| compound | symmetry | system | method | result |
|---|---|---|---|---|
| TiTa3N6 | P-6m2 | - | r2SCAN meta-GGA | crystal density 8.06 g/cm³; decomposition energy ΔEd (compound minus competing phases) 189 meV per atom; cohesive energy (E_coh) 6.95 eV/atom; DOS(EF) 0.09 per eV per atom |
| LaGa2P3 | Imm2 | - | r2SCAN+rVV10 | crystal density 4.56 g/cm³; decomposition energy ΔEd (compound minus competing phases) 167 meV per atom; cohesive energy (E_coh) 4.27 eV/atom |
| chromium tungsten selenide Cr₂WSe₅ | No. 147 | - | r2SCAN+rVV10 | crystal density 6.86 g/cm³; decomposition energy ΔEd (compound minus competing phases) 37 meV per atom; cohesive energy (E_coh) 4.39 eV/atom; DOS(EF) 0.12 per eV per atom |
| GaSiAsO₅ | No. 15 | - | r2SCAN+rVV10 | crystal density 4.00 g/cm³; decomposition energy ΔEd (compound minus competing phases) 54 meV per atom; cohesive energy (E_coh) 5.31 eV/atom |
| Co₅SiP₂ | No. 1 | - | r2SCAN+rVV10 | crystal density 7.26 g/cm³; decomposition energy ΔEd (compound minus competing phases) 52 meV per atom; DOS(EF) 0.37 per eV per atom |
| mercury beryllium oxide HgBe₃O₄ | No. 8 | - | r2SCAN+rVV10 | crystal density 6.35 g/cm³; decomposition energy ΔEd (compound minus competing phases) 52 meV per atom; cohesive energy (E_coh) 5.30 eV/atom |
| zinc molybdenum oxide Zn₃MoO₅ | No. 1 | - | r2SCAN meta-GGA | crystal density 5.97 g/cm³; decomposition energy ΔEd (compound minus competing phases) 70 meV per atom; cohesive energy (E_coh) 4.43 eV/atom; DOS(EF) 0.06 per eV per atom |
| Hf4S5 | Amm2 | no spin | r2SCAN+rVV10 | crystal density 8.79 g/cm³; cohesive energy (E_coh) 6.45 eV/atom; DOS(EF) 0.222 per eV per atom |
| In2Sn2O5 | P-4m2 | - | r2SCAN+rVV10 | crystal density 6.69 g/cm³; decomposition energy ΔEd (compound minus competing phases) 163 meV per atom; cohesive energy (E_coh) 4.49 eV/atom; DOS(EF) 0.03 per eV per atom |
| La₆Co₅GeC₅ | No. 2 | - | r2SCAN meta-GGA | crystal density 7.10 g/cm³; decomposition energy ΔEd (compound minus competing phases) 100 meV per atom; cohesive energy (E_coh) 5.48 eV/atom; DOS(EF) 0.41 per eV per atom |
| lithium platinum antimonide LiPtSb | No. 194 | - | r2SCAN meta-GGA | crystal density 10.13 g/cm³; cohesive energy (E_coh) 3.89 eV/atom; DOS(EF) 0.31 per eV per atom |
| HfV6Rh | P4/nmm | - | r2SCAN meta-GGA | crystal density 8.42 g/cm³; decomposition energy ΔEd (compound minus competing phases) 68 meV per atom; cohesive energy (E_coh) 5.16 eV/atom; DOS(EF) 1.09 per eV per atom |